r2SCAN+rVV10 predicts that dichlorodimethylsilane adsorbed on clean ruthenium (0001) surface (simulation cell cross-section 1.01 nm²) has a nearest-neighbour distance from the molecule's Cl to surface Ru of 2.61 Å and a net Bader charge on the adsorbed molecule of 0.01 e.